Simulation summary

Experimentally, SiC (phase not stated) has a formation enthalpy of -65.3 kJ/mol (298 K). When wurtzite SiC is calculated with LDA, the ΔEf is -0.3 eV/atom. When Sn₄S₂SeTe in Pm (using the Ge₄S₂SeTe cell parameters) is calculated with LDA, the electronic density of states near the Fermi level (within about 0.2 eV) is 0.089 states/eV per atom.